{"compound": "prereaction complex for gas-phase formation of RhCl3(CO) from RhCl(CO) and Cl2 by oxidative addition (OA)", "system": "triplet", "method": "PW6B95-D3(BJ)//ωB97X-D3(BJ)", "remark": "not checked against measurements", "enthalpy at 298 K relative to the separated reactants [kJ/mol]": -31.1}